Calculations on CO2* → CO* + O* on Ru(0001) at a CO precoverage of 5.9 nm⁻² (1.02 nm² cell) with harmonic transition-state theory on optB88-vdW//rev-vdW-DF2 (remark: the same calculation in rev-vdW-DF2 missed its lab check on clean surfaces' barriers; any barrier to entering the layer is left out) yield a log10 γ (reaction probability per gas-phase collision with the surface, no blocking by the layer, 300 °C) of -1.9.